Q: What does DFT (r2SCAN) give for an O atom (bonded to 2 In and 2 Zn; 3.75 Å from the defect) at an O vacancy with one H 2.2 Å away (charge -1; as H on metal; the missing O was bonded to 2 In and 1 Zn; the metals nearest to the vacant site are Zn at 1.7 Å, In at 1.7 Å, In at 1.9 Å, Zn at 3.1 Å and Zn at 3.5 Å) in amorphous oxide of In and Zn in the atomic ratio 1:1 (remark: such values missed their lab check; a learned potential made the glass; it may ionize in a larger cell; metals trap two of the electrons, and in HSE06 such forms are almost never as stable as charge +1)?
A: The C_Q(¹⁷O) is -2.44 MHz and the ηQ is 0.37.